First-principles data

Q: What does PET-OMat-S (machine-learned potential) give for HfSi₂C₃ (space group I4̄m2)?
A: The ΔHf is -0.08 eV atom⁻¹.

Q: What does LDA give for AsSbSe₃ (space group Pnma)?
A: The ΔHf is -0.15 eV atom⁻¹.

Q: What does PBE give for W₃MoS₂Se₆ (space group P3m1) (remark: doubtful: it includes the strain energy of another functional's geometry)?
A: The ΔHf is -0.63 eV atom⁻¹.

Task: estimate the PBE result for zinc-blende SiGe (space group F-43m).
Answer: ΔHf 0.03 eV atom⁻¹

Q: What does r2SCAN give for BaScBO₃F₂ (space group P6̄2c)?
A: The ΔHf is -3.57 eV atom⁻¹.

Q: What does PBE give for CrV₃O₆ (space group R3m)?
A: The ΔHf is -1.91 eV atom⁻¹.

Q: What does LAK give for YNiAl (space group P-62m)?
A: The ΔHf is -0.54 eV atom⁻¹.

Q: What does PBE give for WHfIr₂O₈ (space group Pmmm)?
A: The ΔHf is -1.70 eV atom⁻¹.